First-principles data

Within HSE06 on r2SCAN geometries, a Zn atom (neighbours O at 1.89, 1.95 and 2.00 Å; H at 1.67 Å; nearest metal Zn at 3.01 Å; 1.67 Å from the defect) at an O vacancy holding one H (charge 0; as H on metal; the missing O was bonded to 1 In, 2 Ga and 1 Zn; nearest metals Ga at 1.7 Å, Ga at 1.9 Å, Zn at 1.9 Å, In at 2.6 Å and Ga at 3.2 Å) in non-crystalline In–Ga–Zn oxide with [In]:[Ga]:[Zn] = 1:3:6 (remark: not checked against measurements; a learned potential made the glass; the isotropic part lacks core polarization; this form is never the stable one in HSE06) is found to have a ⁶⁷Zn isotropic hf coupling of 36.6 MHz, a ⁶⁷Zn hyperfine tensor eigenvalue closest to zero of 31.4 MHz, a ⁶⁷Zn hyperfine principal value (intermediate in magnitude) of 34.7 MHz and a largest-magnitude principal value of the ⁶⁷Zn hyperfine tensor of 43.6 MHz.

In2O3 (Ia-3) with H on 2.08% of the O sites (9.5×10²⁰ cm⁻³) (periodic array of neutral dopants, at the undoped r2SCAN lattice, no spin-orbit coupling) was studied in DFT (r2SCAN) (remark: the same calculation in HSE06 missed its lab check), where its calculated Eg(charged) − Eg(neutral) for the undoped host with as many extra electrons in jellium equals -0.020 eV, its optical band gap widening (undoped host, same electron concentration, jellium background) equals 1.206 eV, its optical effective mass of the undoped host with the same number of electrons added in a jellium background equals 0.388 m₀ and its unscreened plasma energy Ep of the undoped host with an equal conduction-electron density on a uniform positive background equals 1.84 eV.

A surface Mo atom (bonded to H and 10 Mo, and to 3 C of the adsorbate; 0.2 Å above the adsorbate-free surface's top heavy atom) beside reacted Mo(C6H6)2 (split into C12H11Mo (on Mo) and H (on Mo)) on adsorbate-free Mo (110) facet (θ = 0.89 nm⁻²) was studied in r2SCAN ΔSCF on r2SCAN+rVV10 geometries (remark: its lab check passed, but had no case like this; other products may be lower), where its Fermi-referenced Mo 3d5/2 XPS binding energy calibrated to a single measured peak equals 227.95 eV, its molybdenum 3d5/2 core-electron binding energy shift (ΔCEBE) from the same level in the substrate equals 0.05 eV, its Mo 3d5/2 XPS shift due to initial-state effects, measured from the substrate's own peak equals 0.16 eV and its relaxation contribution to the Mo 3d5/2 chemical shift with respect to the substrate peak equals -0.11 eV.

Within ωB97M-V//ωB97X-D3(BJ), the gas-phase dissociation VMe3 → VMe2 + CH3 (remark: not checked against measurements) is found to have a BDE(0 K) of 2.29 eV.

the gas-phase dissociative electron attachment e⁻ + Ta(O)H(OiPr)2 → TaO(OiPr)2 + H⁻ was studied in r2SCAN-D4//ωB97X-D3(BJ) (remark: not checked against measurements), where its 0 K thermochemical limit for the reaction equals 2.74 eV.

wurtzite GaN doped with 16.7% In on the cation sites ((0001) film, -1% biaxial strain, one Ga40In8N48 SQS) was studied in r2SCAN+rVV10, where its calculated density equals 6.444 g/cm^3, its effective polar-mode frequency perpendicular to the c-axis equals 549 cm-1 and its effective polar-mode frequency along the c-axis equals 522 cm-1.

Within r2SCAN+rVV10, vacancy-compensated Mg-doped HfO2 (monoclinic, P21/c) with 3.12% Mg on cation sites and 1.56% vacancies on O sites (+3% biaxial strain relative to the polar phase's (001) plane, lowest-energy orientation for this phase, one Hf31MgO63 SQS cell) is found to have an effective coordination number of Mg of 5.7, a d_mean(Mg), bond length of 2.126 Å, an effective coordination number of Hf of 6.6, a d_mean(Hf), bond length of 2.127 Å, an effective coordination number of O of 3.4 and a d_mean(O), bond length of 2.130 Å.

Within transition-state theory on HSE06-D3(BJ)//r2SCAN+rVV10, the reaction O-Ru(C5H5)* + H2 → O-RuH* + CpH (co-reactant's ligand exchange; following O-H* + RuCp2 → O-Ru(C5H5)* + CpH; the grafted Ru is bonded to one O and one OH of the surface) on low-cristobalite SiO2(101) with 4.9 single silanol groups per square nanometre (1.63 nm² simulation cell) (remark: r2SCAN+rVV10 missed its lab check on barriers; a spin crossing wasn't calculated; the products lie above the transition state) is found to have a base-10 logarithm of the per-site rate (s⁻¹, per free site) of barrier crossing from the gas at 1 Torr and 100 °C of -13.5, a base-10 logarithm of the per-site rate (s⁻¹, per free site) of barrier crossing from the gas at 1 Torr and 200 °C of -10.0, a base-10 logarithm of the per-site rate (s⁻¹, per free site) of barrier crossing from the gas at 1 Torr and 300 °C of -7.7, a base-10 logarithm of the per-site rate (s⁻¹, per free site) of barrier crossing from the gas at 1 Torr and 400 °C of -6.0, a log k (base 10, s⁻¹) referenced to the adsorbed state, T = 100 °C of -8.1 and a log k (base 10, s⁻¹) referenced to the adsorbed state, T = 200 °C of -3.7.